Relaxed structures from a DFT study of these cases:
- solid Fe(C8H9O2)2 (C8H9O2 has SMILES CCOC([O-])=C1C=CC=C1); molecular crystal
- gaseous Fe(C8H9O2)2 (C8H9O2 has SMILES CCOC([O-])=C1C=CC=C1)

They can include metastable forms, forms that only their symmetry keeps from distorting, and reference structures, such as a clean host or a free molecule. Many lattices were held, and may come from another functional.

The crystal (Fe(C8H9O2)2), relaxed in rev-vdW-DF2 with the lattice free:
{"group": "P2_1/c", "cell": {"a": 13.721, "b": 10.085, "c": 10.671, "beta": 104.83}, "sites": [["C", "4e", 0.0031, 0.2396, 0.1739], ["C", "4e", 0.0035, 0.2365, 0.3087], ["C", "4e", 0.0647, 0.6644, 0.6695], ["C", "4e", 0.0653, 0.6588, 0.8884], ["C", "4e", 0.1069, 0.5989, 0.7911], ["C", "4e", 0.1791, 0.5199, 0.2556], ["C", "4e", 0.1792, 0.5232, 0.3901], ["C", "4e", 0.1849, 0.0038, 0.3066], ["C", "4e", 0.2479, 0.6237, 0.4527], ["C", "4e", 0.2483, 0.6179, 0.2339], ["C", "4e", 0.2848, 0.1643, 0.4454], ["C", "4e", 0.2912, 0.6824, 0.3562], ["C", "4e", 0.2936, 0.2228, 0.5778], ["C", "4e", 0.3619, 0.7047, 0.8802], ["C", "4e", 0.4633, 0.5637, 0.7846], ["C", "4e", 0.4986, 0.0617, 0.8363], ["Fe", "4e", 0.1387, 0.7041, 0.3056], ["H", "4e", 0.0464, 0.1739, 0.1275], ["H", "4e", 0.0468, 0.1683, 0.381], ["H", "4e", 0.0841, 0.6418, 0.5792], ["H", "4e", 0.0845, 0.6323, 0.9906], ["H", "4e", 0.1327, 0.0446, 0.6823], ["H", "4e", 0.1334, 0.0385, 0.9363], ["H", "4e", 0.2224, 0.2321, 0.0852], ["H", "4e", 0.2601, 0.2379, 0.3674], ["H", "4e", 0.2656, 0.6505, 0.5548], ["H", "4e", 0.2672, 0.6392, 0.1428], ["H", "4e", 0.316, 0.1471, 0.6539], ["H", "4e", 0.3509, 0.198, 0.0965], ["H", "4e", 0.3558, 0.1193, 0.4364], ["H", "4e", 0.4191, 0.0257, 0.2921], ["H", "4e", 0.4393, 0.5453, 0.5767], ["H", "4e", 0.4438, 0.5195, 0.3287], ["H", "4e", 0.4614, 0.1559, 0.8486], ["H", "4e", 0.4759, 0.0719, 0.6259], ["O", "4e", 0.2087, 0.0592, 0.4261], ["O", "4e", 0.223, 0.0377, 0.2191], ["O", "4e", 0.3864, 0.6424, 0.9825], ["O", "4e", 0.3966, 0.6784, 0.775]]}

A free molecule (16 C, 1 Fe, 18 H and 4 O atoms), relaxed in rev-vdW-DF2:
39
pbc="F F F"
H 0.597 4.539 -1.701
H 2.286 4.148 -2.116
H 1.672 3.793 -0.481
H 2.706 -3.853 -1.297
H 3.143 -3.02 -2.813
H 1.431 -3.149 -2.335
H 0.73 2.408 -3.081
H 1.789 1.688 -1.831
H 3.584 -1.512 -0.834
H 2.284 -0.842 -1.865
H -3.985 -1.563 0.953
H -3.943 0.94 1.981
H -1.997 -2.174 3.411
H -1.558 0.412 4.079
H -2.096 -1.695 -1.012
H -2.033 2.359 0.66
H -0.262 -2.836 1.423
H 0.458 1.355 2.5
O -0.101 -0.022 -2.196
O 2.124 0.442 0.361
O -0.171 2.047 -1.238
O 1.647 -1.741 -0.102
C -0.597 0.771 -1.402
C 1.493 -0.585 0.59
C 1.407 3.811 -1.548
C 2.453 -3.009 -1.956
C 1 2.431 -2.013
C 2.57 -1.69 -1.227
C -3.347 -0.749 0.617
C -3.325 0.578 1.162
C -1.238 -1.526 2.98
C -1.005 -0.155 3.333
C -2.357 -0.828 -0.41
C -2.321 1.328 0.475
C -0.332 -1.879 1.933
C 0.047 0.349 2.507
C -1.725 0.461 -0.507
C 0.473 -0.721 1.644
Fe -1.497 -0.311 1.359

A free molecule (16 C, 1 Fe, 18 H and 4 O atoms), relaxed in rev-vdW-DF2:
39
pbc="F F F"
H 2.773 -1.612 -3.703
H 3.501 0.01 -3.848
H 1.727 -0.167 -3.828
H 1.067 3.863 2.818
H 2.79 3.678 2.397
H 1.87 2.275 2.999
H 3.608 -0.782 -1.451
H 2.537 0.643 -1.601
H 1.38 3.707 0.301
H 2.164 2.113 0.517
H -2.255 -2.811 2.504
H -2.678 -3.633 -0.041
H -4.192 -0.394 1.624
H -4.16 -0.95 -1.025
H 0.052 -1.355 2.543
H -0.639 -2.691 -1.577
H -2.014 1.136 2.188
H -1.954 0.239 -2.105
O 2.038 -0.419 0.71
O 0.294 1.785 -1.248
O 1.564 -1.181 -1.387
O 0.141 2.181 0.994
C 1.333 -1.068 -0.056
C -0.302 1.672 -0.182
C 2.666 -0.557 -3.41
C 1.809 3.181 2.378
C 2.68 -0.402 -1.907
C 1.449 2.823 0.955
C -1.602 -2.618 1.656
C -1.825 -3.054 0.308
C -3.453 -0.041 0.909
C -3.436 -0.335 -0.495
C -0.397 -1.85 1.686
C -0.76 -2.559 -0.505
C -2.309 0.759 1.213
C -2.281 0.281 -1.068
C 0.133 -1.82 0.348
C -1.585 0.969 -0.013
Fe -1.732 -1.016 0.399
